Computed values

1. the reaction MoO2Br* → MoO2* + Br* on Mo(110): r²SCAN+rVV10//rev-vdW-DF2 (remark: this method puts whole depositions too far uphill) reaction energy (each species adsorbed separately) -0.54 eV
2. amorphous Al2O3 film surface with an areal OH density of 7.2/nm², reaction O-H* + MoO2Br2 → O-MoOBr2(OH)*, 1.11 nm² supercell: optB88-vdW//r²SCAN+rVV10 (remark: not checked against measurements; one patch of a glass that a learned potential made; the slab has a lower form) reaction energy (from the separated reactants to the adsorbed products) -0.99 eV
3. bare TiN(100), etch step *Ti + *NH2 + HBr(g) → *Ti-Br + NH3(g) (HBr turning NH2 into NH3; once the site has reacted with 2 HBr), 1.16 nm² cell: r²SCAN+rVV10 (remark: not checked against measurements) reaction energy (from the separated reactants to the separated products) -1.35 eV, reaction energy (from the separated reactants to the separated products, at the best site found) -1.42 eV, reaction energy (from the separated reactants to the adsorbed products, before desorption) -2.42 eV, desorption energy of the gaseous product 1.07 eV
4. reaction Mo((CH3)3CN)2(NH2)* → Mo((CH3)3CN)2(NH)* + H* on Mo/N-terminated β-Mo2N(001): optB88-vdW//rev-vdW-DF2 (remark: this method puts whole depositions too far uphill; the program warned about an electronic state) reaction energy (each species adsorbed separately) -0.01 eV
5. elementary step CH3C(C)CHCC* + * → CH3C(C)CHC* + C* on Ru(0001): RPBE//rev-vdW-DF2 (remark: not checked against measurements) reaction energy (each species adsorbed separately) -0.59 eV
6. surface reaction CNH2(ads) → NH2(ads) + C(ads) on Si-terminated C49-TiSi2(021) (indexed with a < c < b): RPBE//rev-vdW-DF2 (remark: not checked against measurements) reaction energy (each species adsorbed separately) -1.43 eV
7. Al(CH3)* + H* → Al* + CH4* on Al/Sc-terminated Al3Sc(111): r²SCAN+rVV10//rev-vdW-DF2 (remark: this method puts whole depositions too far uphill) reaction energy (each species adsorbed separately) 0.31 eV
8. a-MgAl2O4, reaction Al-O + H2O → Al-OH + H-O of one molecule with one Al-O bond, averaged over 3 representative bonds: r²SCAN+rVV10 (remark: this method missed its lab check on reaction energies; a learned potential made the glass; the search is unsure in glasses with a metal; many such bonds gave no path; at some sites the attacked bond doesn't fully break; at some sites it includes a lasting rearrangement of the glass) reaction energy (from the free gas and the empty glass, negative if favourable) 0.28 eV
9. dissociation of adsorbed CH2C(CH2)NH into adsorbed CH2C(CH2)N and an adsorbed H atom on Ni-terminated δ-Ni2Si(100) (axes b < a < c): optB88-vdW//rev-vdW-DF2 (remark: not checked against measurements) reaction energy (each species adsorbed separately) 0.20 eV
10. OH-terminated a-InGaZnO4, 6.9 OH/nm², etch step *Ga + *OH + HF(g) + HF(g) → *Ga-F + HF(g) + H2O(g) (HF turning OH into H2O, with a second HF as the proton's relay, with its F going to Ga), 1.16 nm² surface cell: RPBE//r²SCAN+rVV10 (remark: not checked against measurements; one patch of a glass that a learned potential made; the surface is metastable, as it has a lower form) reaction energy (from the separated reactants to the separated products) -0.53 eV, reaction energy (from the separated reactants to the separated products, at the best site found) -0.43 eV
11. bare W(110), reaction [C2H3O2]* + Ru(tmm)(CO)3 → [C2H3O2]Ru(tmm)(CO)2* + CO (Ru(tmm)(CO)3 = tricarbonyl(trimethylenemethane)ruthenium) at a full inhibitor layer of acetic acid (bound by AcOH → C2H3O2* + ½ H2; 7.4 per nm²), less one molecule per cell,, 1.48 nm² cell: rev-vdW-DF2//r²SCAN+rVV10 (remark: not checked against measurements) reaction energy (from the separated reactants to the adsorbed products) 1.54 eV, reaction energy (from the separated reactants to the separated products) 1.66 eV
12. the reaction Ta(CH3)(NH)Cl2* + H* → Ta(NH)Cl2* + CH4* on N-terminated ε-TaN(10-11): optB88-vdW//rev-vdW-DF2 (remark: this method puts whole depositions too far uphill) reaction energy (each species adsorbed separately) 0.29 eV